1. tetragonal TiIrCo6 (space group P4/mmm): r2SCAN (remark: doubtful) density of states within about 0.4 eV of the Fermi level 0.837 states/eV per atom, spin polarisation near the Fermi level -57.51 %, largest spin moment on one atom 1.880 μB